First-principles data

interstitial La in amorphous SnO2, E_F at midgap by r2SCAN+rVV10 on r2SCAN geometries (remark: not checked against measurements; a learned potential made the glass) → ground-state charge state 3 e
hexagonal lanthanum oxide, Si-on-La substitution adjacent to a Sr-on-La substitution (Si_La–Sr_La), charge 0, C1 but nearly Cs symmetry, local vibrational mode: the highest of 4, mainly a stretch of O-Si by r²SCAN (remark: its lab check passed, but had no case like this) → harm. freq. 863 cm^-1, harmonic frequency with the defect's ²⁸Si replaced by ³⁰Si 849 cm^-1, harmonic frequency ω with an O atom 1.65 Å away from the defect's Si labeled as ¹⁸O instead of ¹⁶O 846 cm^-1
amorphous In-Ga-Zn oxide (In:Ga:Zn = 1:1:4), In atom (with a share of the trapped electrons; neighbours O at 2.12, 2.19 and 2.23 Å; nearest metal Zn at 2.57 Å; 3.89 Å from the defect) at an O vacancy holding one H (charge -1; as H on metal; the missing O was bonded to 1 In and 3 Zn; nearest metals Zn at 1.7 Å, Zn at 1.9 Å, Zn at 2.0 Å, In at 2.4 Å and Zn at 3.6 Å) by HSE06 ΔSCF on r2SCAN geometries (remark: not checked against measurements; a learned potential made the glass; it may ionize in a larger cell; metals trap two of the electrons, and in HSE06 such forms are almost never as stable as charge +1; includes a lasting rearrangement of the glass; without the cell's charged background, about 0.2 eV higher per unit of positive charge) → In 3d binding energy relative to the average for indium in the defect-free film -0.56 eV
fluorinated monoclinic HfO2(-111) surface at a F coverage of 18.3 nm⁻², ligand transfer F* + Al(CH3)3 → CH3* + AlF(CH3)2, which hands CH3 to a top Hf atom (originally bonded to 5 F and 3 O; already with 1 CH3 in place of as many F), surface area of 1.31 nm² per cell by HSE06-D3(BJ)//r2SCAN+rVV10 (remark: not checked against measurements; the starting surface has a lower form; the surface is metastable, as it has a lower form) → adsorption energy before reaction (negative if bound) -0.91 eV, E_rxn for the most stable form of the surface found, isolated reactants to isolated products 0.50 eV
bare (111)-oriented copper surface, surface Cu atom (bonded to 9 Cu, and to Cl of the adsorbate; 0.1 Å above the adsorbate-free surface's top heavy atom; one of 6 alike) beside the adsorbed product of the step SiH2Cl* → SiH2* + Cl* (earlier: SiH2Cl2 dissociates at its bond to Cl), adsorbate coverage of 1.14 per nm² by RPBE ΔSCF on r2SCAN+rVV10 geometries (remark: its lab check passed, but had no case like this; the product may have lower forms) → Cu 2p3/2 BE (vs. E_F, one-point calibration to experiment) 932.55 eV, Cu 2p3/2 chemical shift referenced to the substrate's own Cu 2p3/2 line -0.26 eV
breaking of the Zr-O bond in a cluster model of ZrO2, Zr(OH)3-OZr(OH)3, on reaction with H2PO4⁻ in the aqueous phase, with 3 extra explicit water molecules and 1 M etchant, route where the new group first attaches to the metal by ωB97M-V/SMD//B3LYP-D4 (remark: this method missed its lab check; the change with temperature is unreliable; the metal has fewer neighbors than in many solids, so may react far more easily than its film; the metal may hold too few waters; ωB97M-V's barriers on metals are below measured ones; forms with a further bridge, which can be much lower, were left out) → Gibbs energy of activation at 80 °C taken as the largest increase from the reactants or any preceding minimum 46.0 kJ mol⁻¹, log10 of the Eyring rate constant per bond (s⁻¹) at 80 °C and 1 M etchant 6.1, Gibbs energy of activation at 160 °C taken as the largest increase from the reactants or any preceding minimum 45.8 kJ mol⁻¹, log10 of the Eyring rate constant per bond (s⁻¹) at 160 °C and 1 M etchant 7.4
wurtzite gallium nitride [P63mc], As-on-N substitution adjacent to a B-on-Ga substitution (As_N–B_Ga), charge +1, Cs symmetry, local vibrational mode: the 5th highest of 7, mainly a stretch of As-B, in a phonon gap by r²SCAN (remark: its lab check passed, but had no case like this) → harm. freq. 456 cm^-1, ω_harm (defect B: ¹¹B → ¹⁰B) 463 cm^-1, mode wavenumber in the harmonic approximation (one N 1.58 Å from the defect's B labelled as ¹⁵N rather than ¹⁴N) 450 cm^-1
HfOF2 in amorphous form, reaction Hf(NMe2)2* + F* + HNMe2(g) → Hf(NMe2)3* + HF(g) at a top Hf atom (originally bonded to 6 F), surface area of 1.39 nm² per cell by ωB97M-V//r2SCAN+rVV10 (remark: not checked against measurements; one site of one small amorphous model) → reaction energy ΔE for taking up the ligand 1.16 eV
monoclinic zirconia, Al-on-Zr substitution adjacent to a C-on-O substitution (Al_Zr–C_O), charge +1, on the O site with 3 Zr at 2.05 to 2.16 Å, atom: Al with 4 O at 1.83 to 1.94 Å and 1 C at 1.92 Å, part of the defect by PBEsol ΔSCF on r2SCAN geometries (remark: such values missed their lab check, which had only other elements) → Al 2p core-level binding energy shift relative to substitutional Al on the Zr site in charge state -1 -0.89 eV
diamond cubic silicon, substitutional N impurity adjacent to a Ni interstitial defect (N_Si–Ni_i), net spin moment: 0 μB for charge +1, 1 μB for charge 0, metastable defect configuration for charge 0 by HISS (remark: a lower electronic state was found; such values missed their lab check) → photon energy of vertical emission on electron capture at charge +1, if radiative 0.58 eV, E_abs for electron photoemission to the conduction band from q = 0 (vertical) 1.36 eV, vertical transition energy for radiative hole capture, initial charge state 0 0.06 eV, optical ionization energy (vertical) for hole detrapping from charge +1 0.84 eV
HZO [P21], Ag-on-Hf substitution (Ag_Hf), alloy with an ordered atomic arrangement by HSE → d_min(Ag–O), q = -2 2.09 angstrom, off-center displacement of Ag (charge state -2) 0.19 angstrom, d_min(Ag–O), q = -3 2.19 angstrom, off-center displacement of Ag (charge state -3) 0.11 angstrom
amorphous SiC:H with a hydrogen content of 42 at.% (simulation cell Si40C44H60), reaction Si-Si + H2S → Si-SH + H-Si of one molecule with one Si-Si bond, for a typical Si–Si bond of 2.47 Å, with 3 C and 1 Si neighbors on the attacked atom and 3 C and 1 Si on the leaving atom, whose other bonds make angles of 101°, 110° and 119° with this bond by rev-vdW-DF2 on r2SCAN+rVV10 geometries (remark: barely checked against measurements; the glass is a bond-switching model; probably about 0.2 eV too low, to judge by coupled cluster on molecules) → transition-state energy relative to the gas-phase molecule and pristine glass 2.60 eV, E_a (from the molecule's lowest state next to the bond) 0.55 eV
bare (0001)-oriented ruthenium surface, C atom (bonded to O and 3 C) of intact adsorbed tBuOH, adsorbate coverage of 0.99 per nm² by RPBE ΔSCF on r2SCAN+rVV10 geometries (remark: not checked against measurements) → core-level C 1s binding-energy shift (relative to C bonded to O and 3 C in gaseous tBuOH, after adding the adsorbate-free surface's work function) -0.48 eV
aqueous oxidation of the Si-P bond of SiH2(OH)-PH2 (a cluster model of phosphorus-doped silicon) by H2O2 with HF, 3 extra explicit H2O, preassociated etchant at 1 mol/L, multistep oxidation by ωB97M-V/SMD//B3LYP-D4 (remark: this method missed its lab check) → Gibbs energy of activation at 25 °C taken as the largest increase from the reactants or any preceding minimum 95.9 kJ mol⁻¹, common logarithm of the transition-state theory (TST) rate per bond per second with 1 molar pre-associated etchant at 25 °C -4.0
anatase titanium dioxide [I41/amd], Al-on-Ti substitution adjacent to a H interstitial defect (Al_Ti–H_i), charge +1, spin 1/2, about Cs symmetry, nucleus: Ti with 6 O at 1.87 to 2.35 Å, 2.35 Å from the atom with the most spin by HSE (remark: a lower, rearranged state exists) → d-orbital spin population in the atom's PAW sphere -0.007 electrons
cubic yttrium oxide, Sn-on-Y substitution (Sn_Y), charge -2, spin 1/2, on the Y site with 6 O at a mean 2.28 Å, about C3 symmetry, nucleus: O with 4 Y at 2.25 to 2.29 Å, 3.83 Å from the atom with the most spin, mean of 3 alike by r2SCAN on HSE06 geometries (remark: this charge is never the stable one) → ¹⁷O quadrupole coupling constant -0.87 MHz, spin-up minus spin-down electron count in the atom's Voronoi cell 0.045 electrons
isolated Mg adatom on the clean (001) surface of tetragonal β-Mo2N-type W2N, not reacted with the substrate by GGA-PBEsol (remark: the same calculation in r2SCAN+rVV10 missed its lab check; the surface is metastable, as it has a lower form) → energy required to remove the adatom from the surface to vacuum as a free atom 2.09 eV
free-standing defect-free H-phase MoS2 monolayer with one Li adatom, at 6% biaxial tensile strain by HSE06+rVV10 on r2SCAN+rVV10 geometries (remark: the same calculation in r2SCAN+rVV10 missed its lab check) → −ΔE_ads at the most stable site, relative to the free atom 2.99 eV, E_TS (through-sheet penetration, free atom = 0) -0.32 eV
amorphous In-Zn oxide (In:Zn = 1:2), In atom (with a share of the trapped electrons; neighbours O at 2.16, 2.18, 2.27 and 2.38 Å; nearest metal Zn at 2.67 Å; 1.72 Å from the defect) at an O vacancy with one H 2.6 Å away (charge -1; as H on metal; the missing O was bonded to 2 In and 1 Zn; the metals nearest to the vacant site are Zn at 1.7 Å, In at 1.7 Å, In at 1.9 Å, In at 3.2 Å and Zn at 3.7 Å) by LAK on r2SCAN geometries (remark: such values missed their lab check, which had only other elements; a learned potential made the glass; metals trap two of the electrons, and in HSE06 such forms are almost never as stable as charge +1) → indium-115 quadrupolar coupling C_Q -225 MHz, EFG tensor asymmetry 0.18
Hf on Si's site near the interface of monoclinic HfO2(001) on amorphous SiO2, within a-SiO2, 0.9 Å beyond interface 2, first shell of 4 O by HISS (remark: one site in one model; the same calculation in HSE06 missed its lab check) → (0/-1) charge transition level above the VBM of monoclinic HfO2 6.25 eV
tungsten [Im-3m], ordered P-for-W substitution (1 per 16 W sites), W15P (Pm-3m), neutral cell, [100] uniaxial tension with lateral and shear stresses relaxed by r²SCAN → volume change at 1% tensile strain 0.4 %, volume change at 2.5% tensile strain 1.0 %, volume change at 5% tensile strain 1.8 %, volume change at 7.5% tensile strain 2.6 %, volume change at 10% tensile strain 3.4 %, volume change at 12.5% tensile strain 3.9 %
the reaction Rh(CH2CHCH2)(CO)2* → Rh(CH2CHCH2)(CO)* + CO* on Si-terminated MnP-type RhSi(011) (axes b < a < c) precovered with 12.6 H per nm², 1.58 nm² cell by harmonic transition-state theory on optB88-vdW//rev-vdW-DF2 (remark: the same calculation in rev-vdW-DF2 missed its lab check on clean surfaces' barriers; the layer rearranges into a higher form than its reference, and a lower one may exist; the surface itself rearranges; no saddle was found on the path; may be too fast, as any rise to the separated fragments isn't counted) → lg(k_fwd/s⁻¹) at 200 °C 2.7, lg(k_fwd/s⁻¹) at 300 °C 4.7, lg(k_fwd/s⁻¹) at 400 °C 6.0
CHOH(a) → CH(a) + OH(a) on the rhodium (100) surface by r2SCAN+rVV10//rev-vdW-DF2 (remark: not checked against measurements) → reaction energy at infinite separation of the adsorbed species -1.12 eV
EtCpH adsorbed on Al-terminated NiAl(100), EtCpH: 1-ethylcyclopentadiene by rev-vdW-DF2 (remark: this method missed its lab check on binding energies) → free energy of adsorption with harmonic vibrational contributions at 200 °C and 10 Pa -1.27 eV, free energy of adsorption with harmonic vibrational contributions at 300 °C and 10 Pa -0.96 eV, free energy of adsorption with harmonic vibrational contributions at 400 °C and 10 Pa -0.65 eV